Calculated properties

We ran HSE06 on indium tin selenide (In2SnSe) (I-42d) and found that its calculated energy band gap is 0.13 eV. When BiCa4AsO (I4mm) is calculated with r²SCAN shifted to the HSE06 gap + SOC, the long-wavelength limit of the optical refractive index n_∞ is 2.76, the electronic part of the relative permittivity (ε_el) is 7.63, the n at 589 nm is 3.24, the birefringence in the long-wavelength limit is 0.070, the optical birefringence at 589 nm is 0.148 and the photon energy at which the direct absorption coefficient reaches 1 μm⁻¹ is 1.54 eV. We ran r²SCAN+rVV10 on Co2VTe3 (P21/m) and found that its Te 5p PDOS per atom integrated over occupied states is 4.4 and its centroid of the occupied Te 5p PDOS (E_F = 0) is -3.26 eV. We ran r2SCAN on intermetallic Mg4Pd7Au (P-1) and found that its ΔE_f is -0.52 eV per atom. When sodium thorium neptunium nitride (Na3Th2NpN6) (C2/m) is calculated with r2SCAN, the electron effective mass along the c axis is 13 m0. We ran r²SCAN+rVV10 on cesium lithium thallium selenide (CsLiTl2Se2) (Pmc2_1) and found that its Cs-site V_zz is -9.96 ×10²¹ V/m², its η_Q(Cs) is 0.09, its Cs quadrupolar coupling constant C_Q (absolute value) is 0.826 MHz, its highest zero-field quadrupole resonance frequency of the Cs nuclei is 0.177 MHz, its Li-site V_zz is 0.26 ×10²¹ V/m² and its η_Q(Li) is 0.06. When Hf5In3P (P63/mcm) is calculated with r2SCAN, the N_5d(E_F) of Hf in states/(eV·Hf atom) is 0.75, the N_5s(E_F) of In in states/(eV·In atom) is 0.006, the N_5p(E_F) of In in states/(eV·In atom) is 0.15 and the N_3p(E_F) of P in states/(eV·P atom) is 0.15. When SrCu2O3 (Cmmm) is calculated with r2SCAN, the C11 is 292 GPa, the C12 is 145 GPa, the C13 is 31.8 GPa, the C22 is 306 GPa, the C23 is 42.3 GPa and the C33 is 111 GPa.